When Sb_Hg in HgCd₂MgSe₄ (I4̄2m, no. 121) (1/5 substitution) is calculated with r²SCAN (remark: doubtful: the k-mesh, or the interpolation on it, may be too coarse), the mean distance from the doped site to its 4 nearest neighbours is 2.840 Å and the change in volume per atom is 1.377 %. When Pt substituting for Mg in Mg3N2 (Ia-3) (1 in 24) is calculated with HSE (remark: doubtful: the result may have an error that comes from the set-up or the analysis), the mean distance from the doped site to its 4 nearest neighbours is 2.221 Å.